| crystal | symmetry | case | functional | result |
|---|---|---|---|---|
| PbZrO<sub>3</sub> (PZO) | Amm2 | start: r²SCAN, carriers: electrons | G0W0 from r2SCAN | electron effective mass m* from single-shot GW along the axis of smallest mass 0.35 m_e; largest principal electron effective mass (G₀W₀) 0.49 m_e; assured m*<sub>DOS</sub>,e (G₀W₀) 0.66 m_e; N<sub>v</sub>*K* (electrons, G_0W_0) 2.1; assured N<sub>v</sub>*K* for electrons from one-shot GW 2.1 |
| Rb<sub>3</sub>BO<sub>3</sub> (rubidium orthoborate) | R-3c | start: r²SCAN, carriers: both | G0W0 from r2SCAN | electron effective mass m* from single-shot GW along the axis of smallest mass 0.48 m_e; largest principal electron effective mass (G₀W₀) 0.63 m_e; G0W0 electron density-of-states effective mass 0.56 m_e; assured m*<sub>DOS</sub>,e (G₀W₀) 0.56 m_e; N<sub>v</sub>*K* (electrons, G_0W_0) 1; assured N<sub>v</sub>*K* for electrons from one-shot GW 1 |
| RbHfAsSe | P2<sub>1</sub>/m | start: r²SCAN, carriers: electrons | G0W0 from r2SCAN | electron effective mass m* from single-shot GW along the axis of smallest mass 0.41 m_e; largest principal electron effective mass (G₀W₀) 1.07 m_e; assured m*<sub>DOS</sub>,e (G₀W₀) 1.21 m_e; N<sub>v</sub>*K* (electrons, G_0W_0) 3; assured N<sub>v</sub>*K* for electrons from one-shot GW 3 |
| ScGeTe3 | R-3 | start: r²SCAN, carriers: electrons | G0W0 from r2SCAN | electron effective mass m* from single-shot GW along the axis of smallest mass 0.44 m_e; assured m*<sub>DOS</sub>,e (G₀W₀) 2.98 m_e; N<sub>v</sub>*K* (electrons, G_0W_0) 9.5; assured N<sub>v</sub>*K* for electrons from one-shot GW 9.5 |